DFT results

## Ag₂MgSe₄Sn (P4̄2m, tetragonal)
SevenNet-l3i5 (machine-learned potential) results
shear modulus (Hill average): 12.44 GPa
Young's modulus (Hill average): 34.11 GPa
elastic constant C11: 53.90 GPa
elastic constant C12: 39.92 GPa
elastic constant C13: 38.23 GPa
elastic constant C33: 56.12 GPa

## SrGeF6 (Fm-3m), -1.2% biaxial strain in the (111) plane
HSE06 results
theoretical smallest direct gap: 8.703 eV
energy relative to the unstrained cell: 0.657 meV/atom
mean in-plane stress, positive in tension: -0.468 GPa